We ran SevenNet-0 (machine-learned potential) on tetragonal Ti2Nb2Co5Ni (P4/mmm) (ε_[110] = +0.75%, uniaxial) and found that its V/N is 13 Å³ per atom.

We ran PBEsol on rhombohedral ordered Cd0.4Zn0.6S0.6Se0.4 (R3m) (ε_[0001] = +1.5%, uniaxial) and found that its V/N is 23 Å³ per atom.

We ran RPBE on orthorhombic ordered Hf0.25Ti0.75O2 (C222) (at a pressure of 16 GPa) and found that its V/N is 12 Å³ per atom.

We ran PBEsol on AlVC2 (P3m1) (-2% uniaxial strain along [0001]) and found that its V/N is 10 Å³ per atom.

We ran PBE on orthorhombic Rb7VPAs3 (Pmn2_1) and found that its V/N is 37 Å³ per atom.

We ran rev-vdW-DF2 on trigonal In3B3N4P2 (P3m1) and found that its V/N is 13 Å³ per atom.

We ran PBE on monoclinic In2GaP2As (Cm) and found that its V/N is 26 Å³ per atom.

We ran PET-OMat-S (machine-learned potential) on rhombohedral FeMg3S8 (R-3) ((11-20) in-plane biaxial strain of -1.5%) and found that its V/N is 17 Å³ per atom.